DFT results

DFT (r2SCAN) gives In8Sn3 [No. 12] a reflectivity at 450 nm of 87 %, a reflectivity at 550 nm of 86 %, a reflectivity at 633 nm of 85 % and a reflectivity at 650 nm of 85 %.

hybrid DFT (HSE06) predicts that Sr2ScCrAsO3 [P4/nmm] has a calculated E_g of 0.0 eV.